First-principles data

formula & space group & system & functional & remark & result \\
\hline
VSnS4 & P21/c & neutral S-on-V antisite, 24-atom cell, from the pure elements & DFT-PBEsol & - & energy of formation 3.34 eV \\
Sr$_{5}$PbTe$_{6}$ & #162 & - & hybrid DFT (HSE06) & - & enthalpy of formation -1.64 eV atom⁻¹ \\
CuTi$_{2}$O$_{5}$ & #15 & neutral point defect $\mathrm{Vac_{O}}$ (3-fold site), 32-atom supercell & HISS & doubtful & computed largest energy gap near the Fermi level 1.400 eV \\
K$_{3}$LaF$_{6}$ & #12 & - & r2SCAN+SOC & doubtful & m$_{h}$* (harmonic average over directions) 6.317 m₀ \\